- H-terminated diamond(111)/TaGe₂ interface: r2SCAN with HSE06 band edges (remark: this method failed its lab check) electron barrier 4.79 eV, hole barrier 0.51 eV
- amorphous Al₀.₈Dy₀.₂O₁.₅/GaN heterojunction: r2SCAN with hybrid band edges (remark: a learned potential made the glass; this method failed a lab check: barrier for electrons; 4f levels left out) electron barrier 2.331 eV
- PrOBr(001) with a TiC(100) overlayer: r2SCAN+rVV10 with HSE06 band edges (remark: this method failed a lab check: a barrier's change between two metals on one substrate; 4f levels left out) electron barrier 2.04 eV, hole barrier 3.33 eV
- P(010) with a PrMg(110) overlayer: r2SCAN+rVV10 with HSE06 band edges (remark: this method failed a lab check: a barrier's change between two metals on one substrate; 4f levels left out) electron barrier 0.26 eV, hole barrier 0.13 eV
- corundum-structured Al₂O₃(112̄0) with a Cu(111) overlayer: r2SCAN+rVV10 with HSE06 band edges electron barrier 3.28 eV [measured: Cu on Al2O3 (amorphous): Schottky barrier for electrons 3.6 eV (ALD film on (100) Si, not crystallized, internal photoemission)]
- InGaAs₂(001)/YGa₆ interface: r2SCAN with HSE06 band edges (remark: this method failed its lab check) electron barrier -0.06 eV, hole barrier 0.58 eV
- β-Ga₂O₃(001)/NbGa₃ interface: r2SCAN with HSE06 band edges (remark: this method failed its lab check) electron barrier 0.68 eV, hole barrier 3.51 eV
- NbPt2 on GaN(0001): r2SCAN with HSE06 band edges (remark: this method failed its lab check) electron barrier 0.97 eV, hole barrier 2.19 eV
- GaN(0001)/Sc₂Sb interface: r2SCAN with HSE06 band edges (remark: this method failed its lab check) electron barrier 0.27 eV, hole barrier 2.88 eV
- 1L WS₂ contacted by Co(101̄0): r2SCAN+rVV10 with HSE06 band edges (remark: this method failed a lab check: a barrier's change between two contacts, against spectra) electron barrier 0.707 eV, hole barrier 1.359 eV
- Sc₂O₃(110) with a Rh(111) overlayer: r2SCAN+rVV10 with HSE06 band edges electron barrier 2.51 eV
- Pm-3m TmAu(100) on C2/m As2Te3(201): r2SCAN+rVV10 with HSE06 band edges (remark: this method failed a lab check: a barrier's change between two metals on one substrate; 4f levels left out) electron barrier 0.28 eV, hole barrier 0.38 eV
- R-3c Ni3C(01-12) on Pnma GeSe(100): r2SCAN+rVV10 with HSE06 band edges (remark: this method failed a lab check: a barrier's change between two metals on one substrate) electron barrier 0.61 eV, hole barrier 0.72 eV
- 6H-SiC(0001)/ScIr interface: r2SCAN with HSE06 band edges (remark: this method failed its lab check) electron barrier 0.86 eV, hole barrier 2.05 eV
- β-Ga₂O₃(100)/VSb₂ interface: r2SCAN with HSE06 band edges (remark: this method failed its lab check) electron barrier 0.98 eV, hole barrier 3.20 eV
- AlGaN₂(0001)/BeCo interface: r2SCAN with HSE06 band edges (remark: this method failed its lab check) electron barrier 1.83 eV, hole barrier 2.36 eV
- AlSb(110) with a Ta₂Se(001) overlayer: r2SCAN+rVV10 with HSE06 band edges (remark: this method failed a lab check: a barrier's change between two metals on one substrate) electron barrier 0.62 eV, hole barrier 0.93 eV
- Pt(001) on LiNbO3(11−20) (lithium niobate structure): r2SCAN+rVV10 with HSE06 band edges electron barrier 1.54 eV
- InAlAs₂(110)/Hf₂Si interface: r2SCAN with HSE06 band edges (remark: this method failed its lab check) electron barrier 0.42 eV, hole barrier 0.94 eV
- Al_Si substitutional impurity at the Pt₂Si(001)∥Si(001) interface, 1.69×10¹⁴ per cm²: r²SCAN (remark: an idealized interface; this method failed its lab check) electron barrier 0.37 eV, hole barrier 0.41 eV
- NiSi(010)/Si(001) interface with Ga substituted for Si, 1.69×10¹⁴ per cm²: r²SCAN (remark: an idealized interface; this method failed its lab check) electron barrier 0.54 eV, hole barrier 0.24 eV
- BaCu₄S₃(021) with a Ta(110) overlayer: r2SCAN+rVV10 with HSE06 band edges (remark: this method failed a lab check: a barrier's change between two metals on one substrate) electron barrier -0.15 eV, hole barrier 1.02 eV
- CaCd₂P₂(101̄1) with a TiAlN₂(001) [rock salt (100)] overlayer: r2SCAN+rVV10 with HSE06 band edges (remark: this method failed a lab check: a barrier's change between two metals on one substrate) electron barrier 0.17 eV, hole barrier 1.45 eV
- Si(001)/La₅Si₃ interface, with interfacial Be: r2SCAN with HSE06 band edges (remark: this method failed its lab check) electron barrier 0.36 eV, hole barrier 0.76 eV
- P-421c Pd4S(100) on R-3 CaPtF6(01-12): r2SCAN+rVV10 with HSE06 band edges (remark: this method failed a lab check: a barrier's change between two metals on one substrate) electron barrier 0.87 eV, hole barrier 3.78 eV
- F-terminated diamond(001)/Zn interface: r2SCAN with HSE06 band edges (remark: this method failed its lab check) electron barrier 1.26 eV, hole barrier 4.04 eV
- ZnGa₂O₄(110) with an Al(100) overlayer: r2SCAN+rVV10 with HSE06 band edges (remark: this method failed a lab check: a barrier's change between two metals on one substrate) electron barrier 0.08 eV, hole barrier 4.34 eV
- AlN(0001̄)/Tl interface: r2SCAN with HSE06 band edges (remark: this method failed its lab check) electron barrier 4.24 eV, hole barrier 1.36 eV
- Na on 4H-SiC(0001): r2SCAN with HSE06 band edges (remark: this method failed its lab check) electron barrier 1.47 eV, hole barrier 1.67 eV
- amorphous Al2Sr2O5 on SiGe: r2SCAN with hybrid band edges (remark: a learned potential made the glass; this method failed its lab check) electron barrier 2.245 eV, hole barrier 3.019 eV
- ZrPd3 on AlGaAs2(001): r2SCAN with HSE06 band edges (remark: this method failed its lab check) electron barrier 1.00 eV, hole barrier 0.74 eV
- Pd₃P₂S₈(0001) with an α-W(111) overlayer: r2SCAN+rVV10 with HSE06 band edges (remark: this method failed a lab check: a barrier's change between two metals on one substrate) electron barrier 1.16 eV, hole barrier 1.37 eV